{"compound": "CaScTl6", "space_group": "P4/mmm", "method": "PET-OMat-S (machine-learned potential)", "elastic stiffness coefficient c44 [GPa]": 14.83, "Poisson's ratio (Voigt–Reuss–Hill average)": 0.342, "polycrystalline P-wave velocity [km/s]": 2.292, "polycrystalline shear wave velocity [km/s]": 1.123, "Debye temperature from elastic constants [K]": 124.5}
{"compound": "cubic ReRuFeAl", "space_group": "#216", "system": "lattice fixed to that of MnRuFeAl", "method": "DFT-PBEsol", "elastic stiffness coefficient c44 [GPa]": 147.0, "largest single-site spin moment (m_max) [μ_B]": 1.222, "Poisson's ratio (Voigt–Reuss–Hill average)": 0.431}
{"compound": "rhombohedral CoNiAl6", "space_group": "#160", "method": "SevenNet-0 (machine-learned potential)", "elastic stiffness coefficient c44 [GPa]": 27.64, "Poisson's ratio (Voigt–Reuss–Hill average)": 0.348, "polycrystalline P-wave velocity [km/s]": 5.900, "polycrystalline shear wave velocity [km/s]": 2.849, "Debye temperature from elastic constants [K]": 388.0}
{"compound": "Ta4Ag", "space_group": "I4/m", "method": "SevenNet-l3i5 (machine-learned potential)", "remark": "doubtful: it relaxed to a cell whose proportions differ from the given one's by over 8%", "elastic stiffness coefficient c44 [GPa]": 52.84, "Poisson's ratio (Voigt–Reuss–Hill average)": 0.408, "polycrystalline P-wave velocity [km/s]": 3.601, "polycrystalline shear wave velocity [km/s]": 1.418, "Debye temperature from elastic constants [K]": 181.4}
{"compound": "tetragonal Ba5Sn", "space_group": "#123", "system": "lattice fixed to that of Ba5Ga", "method": "DFT-PBEsol", "elastic stiffness coefficient c44 [GPa]": 9.67, "Poisson's ratio (Voigt–Reuss–Hill average)": 0.238, "polycrystalline P-wave velocity [km/s]": 2.186, "polycrystalline shear wave velocity [km/s]": 1.282, "Debye temperature from elastic constants [K]": 116.0}
{"compound": "LiScBi2O6", "space_group": "R3", "method": "SevenNet-0 (machine-learned potential)", "elastic stiffness coefficient c44 [GPa]": 39.66, "Poisson's ratio (Voigt–Reuss–Hill average)": 0.261, "polycrystalline P-wave velocity [km/s]": 3.900, "polycrystalline shear wave velocity [km/s]": 2.217, "Debye temperature from elastic constants [K]": 304.8}
{"compound": "trigonal Y2H2FBr3", "space_group": "#156", "method": "PET-MAD-S 1.6+D3(BJ) (machine-learned potential)", "elastic stiffness coefficient c44 [GPa]": 8.85, "Poisson's ratio (Voigt–Reuss–Hill average)": 0.239}
{"compound": "cubic Re4Fe7RhSi4", "space_group": "#215", "method": "DFT (r2SCAN)", "elastic stiffness coefficient c44 [GPa]": 119.8, "largest single-site spin moment (m_max) [μ_B]": 1.697, "Poisson's ratio (Voigt–Reuss–Hill average)": 0.391}
{"compound": "Hg3S2Se", "space_group": "R3m", "system": "on the lattice of Cd3S2Se", "method": "PET-OMat-S (machine-learned potential)", "elastic stiffness coefficient c44 [GPa]": 13.62, "Poisson's ratio (Voigt–Reuss–Hill average)": 0.371, "polycrystalline P-wave velocity [km/s]": 3.162, "polycrystalline shear wave velocity [km/s]": 1.434, "Debye temperature from elastic constants [K]": 159.7}
{"compound": "TiCrFe2Ir2Al2", "space_group": "P-4m2", "method": "SevenNet-l3i5 (machine-learned potential)", "remark": "not the ground state", "elastic stiffness coefficient c44 [GPa]": 104.5, "Poisson's ratio (Voigt–Reuss–Hill average)": 0.356, "polycrystalline P-wave velocity [km/s]": 5.489, "polycrystalline shear wave velocity [km/s]": 2.598, "Debye temperature from elastic constants [K]": 369.7}
{"compound": "Nb2Au4Cd3", "space_group": "P-3m1", "system": "on the lattice of Zr2Au4Cd3", "method": "PET-MAD-S 1.6 (machine-learned potential)", "elastic stiffness coefficient c44 [GPa]": 24.25, "Poisson's ratio (Voigt–Reuss–Hill average)": 0.362, "polycrystalline P-wave velocity [km/s]": 3.167, "polycrystalline shear wave velocity [km/s]": 1.472, "Debye temperature from elastic constants [K]": 183.6}
{"compound": "tetragonal Zr5MoCu2", "space_group": "#139", "method": "EAM (force field)", "remark": "doubtful: it relaxed to a cell whose proportions differ from the given one's by over 8%", "elastic stiffness coefficient c44 [GPa]": 83.73, "Poisson's ratio (Voigt–Reuss–Hill average)": 0.370, "polycrystalline P-wave velocity [km/s]": 4.851, "polycrystalline shear wave velocity [km/s]": 2.205, "Debye temperature from elastic constants [K]": 279.7}
{"compound": "rhombohedral RbCrSe2", "space_group": "#166", "method": "PET-OMat-S (machine-learned potential)", "elastic stiffness coefficient c44 [GPa]": 25.04, "Poisson's ratio (Voigt–Reuss–Hill average)": 0.251, "polycrystalline P-wave velocity [km/s]": 4.023, "polycrystalline shear wave velocity [km/s]": 2.319, "Debye temperature from elastic constants [K]": 261.1}
{"compound": "tetragonal Pt5Au", "space_group": "#123", "method": "PET-OMat-S (machine-learned potential)", "elastic stiffness coefficient c44 [GPa]": 55.59, "Poisson's ratio (Voigt–Reuss–Hill average)": 0.417, "polycrystalline P-wave velocity [km/s]": 3.636, "polycrystalline shear wave velocity [km/s]": 1.375, "Debye temperature from elastic constants [K]": 184.4}
{"compound": "trigonal AlScPt2Ga2", "space_group": "#164", "method": "PET-MAD-S 1.6 (machine-learned potential)", "elastic stiffness coefficient c44 [GPa]": 14.92, "Poisson's ratio (Voigt–Reuss–Hill average)": 0.406, "polycrystalline P-wave velocity [km/s]": 3.925, "polycrystalline shear wave velocity [km/s]": 1.562, "Debye temperature from elastic constants [K]": 208.4}
{"compound": "hexagonal RbHgNO3Cl2", "space_group": "#194", "method": "SevenNet-l3i5 (machine-learned potential)", "elastic stiffness coefficient c44 [GPa]": 3.40, "Poisson's ratio (Voigt–Reuss–Hill average)": 0.362, "polycrystalline P-wave velocity [km/s]": 2.271, "polycrystalline shear wave velocity [km/s]": 1.055, "Debye temperature from elastic constants [K]": 126.3}
{"compound": "tetragonal CdHgSe2", "space_group": "#115", "method": "Stillinger-Weber (force field)", "elastic stiffness coefficient c44 [GPa]": 28.28, "Poisson's ratio (Voigt–Reuss–Hill average)": 0.298, "polycrystalline P-wave velocity [km/s]": 3.488, "polycrystalline shear wave velocity [km/s]": 1.869, "Debye temperature from elastic constants [K]": 204.9}
{"compound": "tetragonal YPd5Te", "space_group": "#123", "method": "MACE-MPA-0 (machine-learned potential)", "elastic stiffness coefficient c44 [GPa]": 41.89, "Poisson's ratio (Voigt–Reuss–Hill average)": 0.361, "polycrystalline P-wave velocity [km/s]": 4.124, "polycrystalline shear wave velocity [km/s]": 1.923, "Debye temperature from elastic constants [K]": 242.8}
{"compound": "tetragonal Cu8Al", "space_group": "#139", "method": "MACE-MPA-0 (machine-learned potential)", "elastic stiffness coefficient c44 [GPa]": 81.68, "Poisson's ratio (Voigt–Reuss–Hill average)": 0.344, "polycrystalline P-wave velocity [km/s]": 4.821, "polycrystalline shear wave velocity [km/s]": 2.349, "Debye temperature from elastic constants [K]": 341.3}
{"compound": "tetragonal Co2AgCu2", "space_group": "#107", "method": "PET-OMat-S (machine-learned potential)", "elastic stiffness coefficient c44 [GPa]": 73.04, "Poisson's ratio (Voigt–Reuss–Hill average)": 0.334, "polycrystalline P-wave velocity [km/s]": 4.714, "polycrystalline shear wave velocity [km/s]": 2.355, "Debye temperature from elastic constants [K]": 337.5}
{"compound": "tetragonal Fe6AlSi", "space_group": "#123", "method": "hybrid DFT (HSE06)", "remark": "doubtful: it relaxed to a cell whose proportions differ from the given one's by over 8%", "elastic stiffness coefficient c44 [GPa]": 125.9, "largest single-site spin moment (m_max) [μ_B]": 3.100}
{"compound": "rhombohedral VSnO2", "space_group": "#166", "method": "MACE-MPA-0 (machine-learned potential)", "elastic stiffness coefficient c44 [GPa]": 37.98, "Poisson's ratio (Voigt–Reuss–Hill average)": 0.317, "polycrystalline P-wave velocity [km/s]": 5.628, "polycrystalline shear wave velocity [km/s]": 2.916, "Debye temperature from elastic constants [K]": 402.1}
{"compound": "tetragonal Li2RaGeSe4", "space_group": "#121", "method": "PET-MAD-S 1.6 (machine-learned potential)", "elastic stiffness coefficient c44 [GPa]": 17.33, "Poisson's ratio (Voigt–Reuss–Hill average)": 0.328, "polycrystalline P-wave velocity [km/s]": 3.569, "polycrystalline shear wave velocity [km/s]": 1.805, "Debye temperature from elastic constants [K]": 199.8}
{"compound": "MgCdTe2", "space_group": "P4/mmm", "method": "MACE-MPA-0 (machine-learned potential)", "elastic stiffness coefficient c44 [GPa]": 18.71, "Poisson's ratio (Voigt–Reuss–Hill average)": 0.298, "polycrystalline P-wave velocity [km/s]": 3.498, "polycrystalline shear wave velocity [km/s]": 1.878, "Debye temperature from elastic constants [K]": 205.2}